| crystal | theory | remark | adatom migration barrier for hopping in the most favorable direction [eV] | activation energy for adatom hopping in the second easiest direction [eV] |
|---|---|---|---|---|
| single Cu adatom on bare wurtzite ZnO(10-10) | HSE06//r2SCAN+rVV10 | the same calculation in r2SCAN+rVV10 missed its lab check on barriers | 0.419 | 0.936 |